According to r2SCAN+rVV10, WMo3Se8 (P-6m2) has a computed least direct gap of 1.37 eV and a computed band gap with spin-orbit coupling of 0.94 eV.
According to r2SCAN meta-GGA, Au2O3 (Fdd2) has a computed least direct gap of 1.58 eV and a computed band gap with spin-orbit coupling of 1.28 eV.
At the r2SCAN+rVV10 level, Eu₂TeBr₂ (R3̄m) shows a computed least direct gap of 0.56 eV and a computed band gap with spin-orbit coupling of 0.27 eV.
According to r2SCAN meta-GGA, α-silver orthovanadate has a computed least direct gap of 1.47 eV.
According to r2SCAN meta-GGA, M'-lutetium tantalate (P2/c) has a computed least direct gap of 4.96 eV and a computed band gap with spin-orbit coupling of 4.53 eV.
At the r2SCAN meta-GGA level, La₂Cu₂O₅ (Pbam) shows a computed least direct gap of 1.09 eV.
At the r2SCAN+rVV10 level, Mg₃ZnSe₄ (P4̄3m) shows a computed least direct gap of 2.79 eV.
According to r2SCAN meta-GGA, Sr₄Ti₃O₁₀ (I4/mmm) has a computed least direct gap of 2.61 eV.